First-principles data

| formula | symmetry | system | theory | surface energy [J/m^2] |
|---|---|---|---|---|
| PbAu2Y2 | P42/mnm, no. 136 | (100) face, 15.9-Å-thick slab | r2SCAN | 1.20 |